Computed values

rhombohedral Cl6 In1 La1 Li1 Na1 (R3) was studied in PET-OMAD-S (machine-learned potential) (remark: doubtful: the cell and its end members may not have kept one structure), where its NaLaIn2Cl6–NaLaLi2Cl6 mixing energy (R3 endmembers as reference) equals 19.72 meV per atom.